First-principles data

NaMnMo2O8 (C2/c) by r2SCAN -> theoretical E_CBM − E_VBM over the mesh k-points only (may exceed the true Eg, taken as 0 if below 0.1 eV) 0.43 eV
NdFeSn (Amm2, orthorhombic) by PBE (remark: 4f levels left out) -> theoretical E_CBM − E_VBM over the mesh k-points only (may exceed the true Eg, taken as 0 if below 0.1 eV) 0.00 eV
CsCuVO4 (P31c, trigonal) by PBE+U -> theoretical E_CBM − E_VBM over the mesh k-points only (may exceed the true Eg, taken as 0 if below 0.1 eV) 0.00 eV